DFT results

## HfTaNbC3 (Imm2, #44), -1.5% uniaxial strain along [100]
GGA-PBEsol results
remark: without LO-TO splitting
maximum zone-center phonon frequency (no LO-TO splitting): 658 cm⁻¹